Within DFT-LDA, P substituting for S (site 1 of 2) in Sc2S3 (space group C2/c) (1 in 30) is found to have a net μ_spin per cell of 1 μB and a maximum atom-resolved spin moment of 0.273 μB. Within DFT (PBEsol), AuCu2NiSn2 (space group C2/m) is found to have a cell volume per atom of 16.0 Å3/atom. Ruthenium at the vanadium position (Ru(V)) in NbO5V (space group Pnma, No. 62) (1 out of 4) was studied in r2SCAN meta-GGA, where its calculated max. energy gap near EF equals 0.944 eV and its calculated HOMO-LUMO gap equals 0.000 eV. The neutral aluminum vacancy (V(Al)) (site 2 of 2) in Al2Ga3In3P8 (space group P-4, No. 81) (32-atom cell, chemical potentials of the pure elements) was studied in r2SCAN+D3(BJ), where its formation enthalpy equals 5.40 eV. Within MACE-MPA-0+D3(BJ) (machine-learned potential), Cd2HgMgTe4 (space group P3m1, No. 156) is found to have a formation energy of -0.40 eV per atom. HfScTe4 (space group P2/m, No. 10) was studied in vdW-DF-cx, where its calculated band gap Eg equals 0.00 eV. C2Hf2N3Nb3 (space group C2/m, No. 12) was studied in PET-OMAD-S (machine-learned potential), where its Voigt–Reuss–Hill shear modulus equals 146.9 GPa, its Young's modulus (Voigt–Reuss–Hill average) equals 371.5 GPa, its Poisson's ratio (Hill) equals 0.264, its polycrystalline P-wave velocity equals 6.625 km s⁻¹, its polycrystalline shear wave velocity equals 3.751 km s⁻¹ and its Debye temperature ΘD from the average sound velocity equals 555.8 K. Mo2S2SeTe (space group Pm, No. 6) was studied in HSE06+D3(BJ), where its calculated band gap Eg equals 1.18 eV. Within HSEsol, GeLiPdSc (space group F-43m, No. 216) is found to have a calculated band gap Eg of 0.80 eV. Within r2SCAN+SOC, Ag2Al5Cu5 (space group P3m1, No. 156) is found to have a DOS within ~0.4 eV of EF of 0.294 states/eV per atom. Within HSE06 hybrid DFT, Ba2Zn3GaSn4 (space group P-4m2) is found to have a DOS within ~0.4 eV of EF of 0.238 states/eV per atom. Within MS-PBEl, H2ILa (space group P-3m1, No. 164) is found to have a conduction-band effective mass of 1.10 m_e.